Task: estimate the r²SCAN result for greenockite (cadmium(II) sulfide).
Answer: density 4.72 g/cm³, energy above competing phases -416 meV/atom and cohesive energy 2.82 eV/atom
As measured, CdS (P63mc) has a density of 4.8 g/cm³ (greenockite, specific gravity of mineral) and a cohesive energy of 2.84 eV per atom (heats of formation).

Q: What does r²SCAN give for Y2In (Pnma)?
A: The density is 5.61 g/cm³, the energy above competing phases is 11 meV/atom, the cohesive energy is 4.03 eV/atom and the states at Fermi level is 0.73 per eV per atom.

Task: estimate the r²SCAN result for MgIn2N2 (R-3m).
Answer: density 6.43 g/cm³, energy above competing phases 12 meV/atom and cohesive energy 3.57 eV/atom

Task: estimate the r²SCAN result for Pt2Sn (I4/mmm).
Answer: density 14.61 g/cm³, energy above competing phases 58 meV/atom, cohesive energy 5.28 eV/atom and states at Fermi level 0.33 per eV per atom

Task: estimate the r2SCAN+U+rVV10 result for K2MnCl2F4 (I4/mmm).
Answer: density 2.52 g/cm³ and energy above competing phases 26 meV/atom

Task: estimate the r2SCAN+rVV10 result for Ag3PSe4 (Pmn21).
Answer: density 5.86 g/cm³, energy above competing phases 15 meV/atom and cohesive energy 3.12 eV/atom

Q: What does LDA give for tsumoite (bismuth monotelluride)?
A: The density is 8.53 g/cm³, the energy above competing phases is 0 meV/atom and the states at Fermi level is 0.02 per eV per atom.
Experiment gives it a density of 8.23 g/cm³ (tsumoite, calculated from X-ray cell).

Task: estimate the r2SCAN+rVV10 result for Ti6C5 (C2/m).
Answer: density 4.75 g/cm³, energy above competing phases -22 meV/atom, cohesive energy 7.20 eV/atom and states at Fermi level 0.27 per eV per atom

Task: estimate the r²SCAN result for Sc5Zr5Ga6 (Amm2).
Answer: density 5.48 g/cm³, energy above competing phases 35 meV/atom, cohesive energy 4.66 eV/atom and states at Fermi level 0.92 per eV per atom

Q: What does r²SCAN give for Sc4NiCuSi6 (Fmm2)?
A: The density is 3.99 g/cm³, the energy above competing phases is 28 meV/atom, the cohesive energy is 5.09 eV/atom and the states at Fermi level is 0.34 per eV per atom.

Task: estimate the r²SCAN result for SrIr2 (Fd-3m).
Answer: density 13.73 g/cm³, energy above competing phases 52 meV/atom, cohesive energy 5.67 eV/atom and states at Fermi level 0.63 per eV per atom

Task: estimate the r²SCAN result for Hf2Zr3N4 (P-3m1).
Answer: density 9.57 g/cm³, energy above competing phases 39 meV/atom, cohesive energy 7.17 eV/atom and states at Fermi level 0.45 per eV per atom

Q: What does r2SCAN+rVV10 give for Tl3TaS4 (I-43m)?
A: The density is 6.84 g/cm³, the energy above competing phases is -34 meV/atom and the cohesive energy is 4.25 eV/atom.

Task: estimate the r²SCAN result for FeIr8 (I4/mmm).
Answer: density 20.98 g/cm³, energy above competing phases 38 meV/atom, cohesive energy 6.88 eV/atom and states at Fermi level 0.87 per eV per atom

Q: What does r²SCAN give for MgHf3Pt2 (Fd-3m)?
A: The density is 13.79 g/cm³, the energy above competing phases is 89 meV/atom, the cohesive energy is 6.12 eV/atom and the states at Fermi level is 0.80 per eV per atom.

Q: What does r²SCAN give for CaNiSi (P4/nmm)?
A: The density is 3.82 g/cm³, the energy above competing phases is 15 meV/atom, the cohesive energy is 4.38 eV/atom and the states at Fermi level is 0.64 per eV per atom.

Task: estimate the r²SCAN result for PbMgF6 (R-3).
Answer: density 5.22 g/cm³, energy above competing phases -34 meV/atom and cohesive energy 3.98 eV/atom

Task: estimate the r2SCAN+rVV10 result for rhombohedral LaGaO3 (R-3c).
Answer: density 7.26 g/cm³ and cohesive energy 6.17 eV/atom
In experiments on LaGaO3 (perovskite, Pnma), the density is 7.208 g/cm³ (from unit-cell volume).

Task: estimate the r²SCAN result for NaPt3Ga2 (P6/mmm).
Answer: density 11.73 g/cm³, energy above competing phases 6 meV/atom, cohesive energy 4.61 eV/atom and states at Fermi level 0.34 per eV per atom

Task: estimate the r²SCAN result for RhTe2 (Pa-3).
Answer: density 8.66 g/cm³, energy above competing phases 37 meV/atom, cohesive energy 3.76 eV/atom and states at Fermi level 0.66 per eV per atom
Experimentally, it has a density of 8.84 g/cm³ (pyrite, polycrystal).

Task: estimate the r²SCAN result for YAgGe (P-62m).
Answer: density 7.22 g/cm³, energy above competing phases -69 meV/atom, cohesive energy 4.34 eV/atom and states at Fermi level 0.10 per eV per atom

Q: What does r²SCAN give for Tb3Co2Ge4 (C2/m)?
A: The density is 8.34 g/cm³ and the states at Fermi level is 0.403 per eV per atom.

Task: estimate the r²SCAN result for Sc4HfN5 (I4/m) (no spin).
Answer: density 6.25 g/cm³, cohesive energy 6.83 eV/atom and states at Fermi level 0.139 per eV per atom

Task: estimate the r²SCAN result for SrTa2O6 (Pnma).
Answer: density 7.64 g/cm³, energy above competing phases -30 meV/atom and cohesive energy 7.16 eV/atom